Computed values

BaSn2Te3 [P-3m1], P3m1 order with 17% unlike pairs; DFT-LDA (remark: doubtful: it includes the strain energy of another functional's geometry); relative energy taking the P-3m1 atomic ordering with 33% unlike-species pairs as zero -11.54 meV per atom
SnCd3Te3S [Cm], at the lattice parameters of Pb3SnTe3S; DFT (PBEsol); hole eff. mass (directional harmonic avg.) 0.340 mₑ
SnMn8 [I4/mmm], uniaxially strained by +1% along [001]; DFT (r2SCAN); cell volume per atom 12 Å3/atom
CdGdAsO [P4/nmm], -2.4% biaxial strain parallel to (001); DFT (PBEsol); cell volume per atom 18 Å3/atom
Ni5Cu4Ge2Sb [P3m1]; MACE-MPA-0 (machine-learned potential) (remark: doubtful: the cells may differ in a second way, such as a distortion that only some of them made, so their differences needn't come from the stated change); min. optical phonon freq. at Γ (imag. as negative) 43.29 cm⁻¹
IrFe3N [Pm-3m]; HSE12; magnetic moment per atom 2.0 μB/atom
Zn3HgS3Se [Amm2]; v2-sregTM; hole eff. mass (directional harmonic avg.) 0.309 mₑ
SnIn2Ag2Sb [R3m]; DFT (r2SCAN); elastic modulus C33 69.62 GPa; elastic modulus C44 10.93 GPa; Poisson's ratio (Voigt–Reuss–Hill average) 0.410; polycrystalline longitudinal sound velocity 3.140 km/s; shear sound speed (polycrystalline) 1.227 km/s; Debye temperature derived from elastic moduli 141.4 K